{"compound": "Mo3TaSe6Te2", "space_group": "P1", "system": "neutral molybdenum self-interstitial, supercell size: 24 atoms, reference: pure elements", "method": "DFT-LDA", "remark": "doubtful: it includes the strain energy of another functional's geometry", "defect formation energy [eV]": 1.59}
{"compound": "double perovskite LuBa2SbO6", "method": "r²SCAN", "length of lattice vector a [Å]": 8.364}
{"compound": "Ga5In2P3Sb4", "space_group": "Cm", "method": "r²SCAN", "length of lattice vector a [Å]": 7.324, "lattice parameter b [Å]": 4.223, "lattice constant c [Å]": 24.26}
{"compound": "YLuS3 (yttrium lutetium sulfide)", "space_group": "Cmcm", "method": "PET-MAD-S 1.6 (machine-learned potential)", "modulus of rigidity (Hill average) [GPa]": 35.31, "modulus of elasticity (Hill average) [GPa]": 93.09, "polycrystalline Poisson's ratio ν (Hill average)": 0.318, "v_L (polycrystal) [km s⁻¹]": 4.938, "speed of sound (shear waves, polycrystal) [km s⁻¹]": 2.550, "Debye temperature from elastic constants [K]": 303.3}
{"compound": "TiVGe (titanium vanadium germanide)", "space_group": "P4/nmm", "system": "(001) surface plane, slab thickness = 7.0 Å", "method": "r2SCAN+SOC", "D(E) averaged from about 0.2 eV below to about 0.2 eV above E_F [states/eV per atom]": 0.785, "max. atomic spin moment m_s [μ_B]": 0.901, "maximum magnitude of the site-projected orbital moment [μ_B]": 0.011}
{"compound": "Ru-Rh-Co compound Ru5Rh3Co4", "space_group": "P3m1", "method": "PBEsol+DMFT", "largest persistent d-electron local moment in the paramagnet [μ_B]": 0.927, "largest unscreened (instantaneous) d-shell local moment [μ_B]": 1.694}
{"compound": "Ti-Mo compound TiMo2", "space_group": "I4/mmm", "system": "(110) surface plane, slab thickness = 6.6 Å", "method": "EAM (force field)", "γ_surf [J/m2]": 1.87}
{"compound": "Ti-Nb-Ru-Al compound TiNb2Ru6Al3", "space_group": "Immm", "system": "(001) surface plane, slab thickness = 6.5 Å", "method": "r²SCAN", "γ_surf [J/m2]": 2.71}